Simulation summary

* Ca1 Mg1 Y1 Zn1 in F-43m, cubic, (110) face, 10.4 Å slab: r2SCAN+SOC electronic density of states near the Fermi level (within about 0.2 eV) 0.759 states/eV per atom